{"formula": "Hf₀.₅Zr₀.₅O₂ (polar orthorhombic Pca2₁) doped with Gd on 6.25% of the cation sublattice and charge-balanced by vacancies on 1.56% of O sites", "case": "(001) film, -3% biaxial strain, one Hf₁₅Zr₁₅Gd₂O₆₃ SQS, lowest-barrier unconstrained switching path found, 32 f.u.", "xc": "HSE06 on r2SCAN+rVV10 geometries", "remark": "4f levels left out", "theoretical VBM–CBM gap (at the transition state) [eV]": 5.01}
{"formula": "oxygen vacancy in amorphous indium–zinc oxide (In:Zn atomic ratio 1:2)", "case": "mean across sites", "xc": "r²SCAN", "remark": "a learned potential made the glass; not checked against measurements; the RPA puts such levels lower in energy; leaves out sites that trap nothing, so probably too deep for the whole film; some of its traps are shallow in r2SCAN, and may ionise in a larger cell", "(2+/0) transition level below the conduction band [eV]": -0.46, "depth of the ε(+2/0) transition level below the CBM, after any downhill hop at each charge [eV]": -0.68, "E_CBM − E(+2/0) with both charge states at the same site [eV]": -0.30}
{"formula": "Si(CH₃)₂* → SiCH₃* + CH₃* on W(110)", "xc": "RPBE//rev-vdW-DF2", "forward activation barrier from the adsorbed reactant [eV]": 0.15}
{"formula": "a-InGaZnO (In:Ga:Zn = 4:1:1)", "case": "In atom (bonded to 6 O; 3.13 Å from the defect) at an O vacancy holding two H (charge 0; as two H on metals; the missing O was bonded to 3 In and 1 Ga; nearest metals In at 2.2 Å, In at 2.2 Å, In at 2.2 Å, Ga at 2.3 Å and In at 3.1 Å)", "xc": "LAK on r2SCAN geometries", "remark": "such values missed their lab check, which had only other elements; a learned potential made the glass", "C_Q(¹¹⁵In) [MHz]": 124}
{"formula": "single gas-phase pair of neutral Ge and Cd atoms", "case": "Φ = V/V_C, with V_C the bare-nucleus Coulomb repulsion, lowest electronic state found", "xc": "scalar-relativistic r2SCAN", "remark": "not checked against measurements", "interatomic screening function at 2.4 Å separation": -8.69e-05}
{"formula": "wurtzite GaN", "sg": "P63mc", "case": "Fe on Ga's site, charge -1, spin 2, about Cs symmetry, nucleus: N with 3 Ga at 1.90 to 1.91 Å and 1 Fe at 2.06 Å, 2.06 Å from the atom with the most spin", "xc": "r2SCAN on HSE06 geometries", "remark": "in a test radical the isotropic part was over 25% off the all-electron value", "isotropic part of the nitrogen-14 hyperfine tensor [MHz]": 4.09, "¹⁴N anisotropic hyperfine constant b (A∥ = a + 2b) [MHz]": 0.64}
{"formula": "gas-phase reaction Pt(CH3)2(cod) → Pt(CH3)2 + cod", "case": "cod: 1,5-cyclooctadiene", "xc": "r2SCAN+rVV10//PBE0-D3(BJ)", "remark": "not checked against measurements", "molar enthalpy of reaction at 298 K [kJ mol⁻¹]": 245.9}
{"formula": "bare TiN(100) surface", "case": "reaction RuO4 → RuO3* + O* at a full inhibitor layer of thiophene (bound by thiophene → C4H3S* + ½ H2; 3.9 per nm²), less one molecule per cell,, cell footprint 1.78 nm², gas pressure set to 10 Pa", "xc": "transition-state theory on r2SCAN+rVV10", "remark": "not checked against measurements; an unconfirmed saddle; its electronic state is in doubt; other bonds change too; with estimated vibrations", "log10 of the reactive sticking coefficient at 250 °C": 0.0}
{"formula": "RuBr₂ + O⁺ + 2e⁻ channel in the electron ionization of gas-phase RuOBr₂", "xc": "r2SCAN-D4//ωB97X-D3(BJ)", "remark": "not checked against measurements; a ground state's spin is unsure", "thermochemical threshold at 0 K [eV]": 18.35}
{"formula": "gaseous InMe2(OCH2CF3)", "case": "name: dimethyl(2,2,2-trifluoroethoxo)indium", "xc": "binary-encounter-Bethe (BEB) theory on Hartree-Fock orbitals with an ωB97M-V threshold", "remark": "not checked against measurements", "maximum total ionisation cross section by electron impact [Å²]": 17.2, "E(σ_max) for electron-impact ionization [eV]": 92}
{"formula": "phosphorus-doped oxide (PSG) with 1 P per 8 Si (Si₃₂P₄O₇₄ cell)", "case": "reaction P-O + H2 → P-H + H-O of one molecule with one P-O bond, min. found across such bonds", "xc": "PBE0-D3(BJ) on r2SCAN+rVV10 geometries", "remark": "the same calculation in r2SCAN+rVV10 missed its lab check on reaction energies; the glass is a bond-switching model", "energy of reaction from the separated gas molecule and glass, negative when energetically favored [eV]": -0.23}
{"formula": "the (112)[1-10] symmetric tilt grain boundary in rutile SnO2", "xc": "r²SCAN", "remark": "not checked against measurements", "GBE (grain boundary energy) [J/m^2]": 1.480, "excess volume per unit area [Å]": 0.16}